A vacancy of O in cubic Y2O3 in Ia-3 (in its lowest form at each charge) was studied in DFT-HSE06 (remark: not checked against measurements), where its ΔEf (q = 0) at a hydrostatic volume change ΔV/V0 = -1.5% equals 18 meV, its ΔEf (q = 0) at a hydrostatic volume change ΔV/V0 = +1.5% equals -23 meV, its E_f(ε) − E_f(0) for charge state q = 0, biaxial strain ε = -2% in the (001) plane, most favorable orientation equals -2 meV, its E_f(ε) − E_f(0) for charge state q = 0, biaxial strain ε = +2% in the (001) plane, most favorable orientation equals -61 meV, its strain-induced shift in formation energy for the lowest-energy defect orientation, uniaxial stress along [110], -1% strain, q = 0 equals -4 meV and its strain-induced shift in formation energy for the lowest-energy defect orientation, uniaxial stress along [110], +1% strain, q = 0 equals -16 meV.
A N atom occupying an O lattice site (N_O) in zincite (zinc oxide) (most stable geometry for each charge state) was studied in DFT-HSE06 (remark: not checked against measurements), where its change in defect formation energy at -1.5% volumetric strain under hydrostatic deformation, charge state -1, Fermi level at the VBM equals 9 meV, its change in defect formation energy at +1.5% volumetric strain under hydrostatic deformation, charge state -1, Fermi level at the VBM equals -12 meV, its E_form(ε_biax = -2%) − E_form(ε_biax = 0), (001) plane, q = -1, EF = EV equals -13 meV, its E_form(ε_biax = +2%) − E_form(ε_biax = 0), (001) plane, q = -1, EF = EV equals 4 meV, its strain-induced shift in formation energy for the lowest-energy defect orientation, uniaxial stress along [100], -1% strain, q = -1, EF = E_VBM equals -19 meV and its strain-induced shift in formation energy for the lowest-energy defect orientation, uniaxial stress along [100], +1% strain, q = -1, EF = E_VBM equals -16 meV.
Within DFT-HSE06, an O atom occupying a N lattice site adjacent to a C atom occupying a N lattice site (O_N–C_N) in wurtzite aluminum nitride in No. 186 (most stable geometry for each charge state) (remark: the pair may not be bound; not checked against measurements) is found to have a change in defect formation energy at -1.5% volumetric strain under hydrostatic deformation, charge state +2, Fermi level at the VBM of 84 meV, a change in defect formation energy at +1.5% volumetric strain under hydrostatic deformation, charge state +2, Fermi level at the VBM of -84 meV, an E_form(ε_biax = -2%) − E_form(ε_biax = 0), (001) plane, q = +2, EF = EV of -118 meV, an E_form(ε_biax = +2%) − E_form(ε_biax = 0), (001) plane, q = +2, EF = EV of 98 meV, a strain-induced shift in formation energy for the lowest-energy defect orientation, uniaxial stress along [100], -1% strain, q = +2, EF = E_VBM of -70 meV and a strain-induced shift in formation energy for the lowest-energy defect orientation, uniaxial stress along [100], +1% strain, q = +2, EF = E_VBM of -1 meV.
A Ge atom occupying an Al lattice site (Ge_Al) in zincblende aluminum arsenide in No. 216 (most stable geometry for each charge state) was studied in DFT-HSE06 (remark: not checked against measurements), where its change in defect formation energy at -1.5% volumetric strain under hydrostatic deformation, charge state +1, Fermi level at the VBM equals 0 meV, its change in defect formation energy at +1.5% volumetric strain under hydrostatic deformation, charge state +1, Fermi level at the VBM equals 1 meV, its E_form(ε_biax = -2%) − E_form(ε_biax = 0), (001) plane, q = +1, EF = EV equals 76 meV, its E_form(ε_biax = +2%) − E_form(ε_biax = 0), (001) plane, q = +1, EF = EV equals 128 meV, its ΔEf (q = +1, EF = E_VBM) at -1% strain under uniaxial stress along [110] equals 62 meV and its ΔEf (q = +1, EF = E_VBM) at +1% strain under uniaxial stress along [110] equals 31 meV.
Within DFT-PBEsol, Be on Al's site in B2 NiAl in Pm-3m (remark: not checked against measurements) is found to have a formation energy change ΔE_form for a -1.5% hydrostatic change in cell volume of -88 meV, a formation energy change ΔE_form for a +1.5% hydrostatic change in cell volume of 84 meV, a formation energy relative to the unstrained crystal at -2% biaxial strain in the (001) plane of -100 meV, a formation energy relative to the unstrained crystal at +2% biaxial strain in the (001) plane of 63 meV, a formation energy relative to the unstrained crystal at -1% strain under [100] uniaxial stress of -14 meV and a formation energy relative to the unstrained crystal at +1% strain under [100] uniaxial stress of 10 meV.
Within DFT-HSE06, a Ga atom occupying a Si lattice site (Ga_Si) in beta-silicon nitride (most stable geometry for each charge state) (remark: the supercell may bias an open shell's anisotropy; not checked against measurements) is found to have a ΔEf (q = 0) at a hydrostatic volume change ΔV/V0 = -1.5% of 166 meV, a ΔEf (q = 0) at a hydrostatic volume change ΔV/V0 = +1.5% of -165 meV, a formation energy at -2% (001) biaxial strain relative to the unstrained crystal, q = 0 of 418 meV, a formation energy at +2% (001) biaxial strain relative to the unstrained crystal, q = 0 of -454 meV, a strain-induced shift in formation energy for the lowest-energy defect orientation, uniaxial stress along [100], -1% strain, q = 0 of 30 meV and a strain-induced shift in formation energy for the lowest-energy defect orientation, uniaxial stress along [100], +1% strain, q = 0 of -81 meV.
A Bi atom occupying a Ti lattice site (Bi_Ti) in anatase (titanium dioxide) (most stable geometry for each charge state) was studied in DFT-HSE06 (remark: not checked against measurements), where its change in defect formation energy at -1.5% volumetric strain under hydrostatic deformation, charge state -1, Fermi level at the VBM equals 390 meV and its ΔEf (q = -1, EF = E_VBM) at -1% strain under uniaxial stress along [100] equals 96 meV.
Within DFT-PBEsol, an In atom occupying a Ti lattice site (In_Ti) in C54-titanium disilicide (remark: not checked against measurements) is found to have a formation energy change ΔE_form for a -1.5% hydrostatic change in cell volume of 136 meV, a formation energy change ΔE_form for a +1.5% hydrostatic change in cell volume of -137 meV, a formation energy relative to the unstrained crystal at -2% biaxial strain in the (001) plane of 176 meV, a formation energy relative to the unstrained crystal at +2% biaxial strain in the (001) plane of -270 meV, a formation energy relative to the unstrained crystal at -1% strain under [100] uniaxial stress of 18 meV and a formation energy relative to the unstrained crystal at +1% strain under [100] uniaxial stress of -26 meV.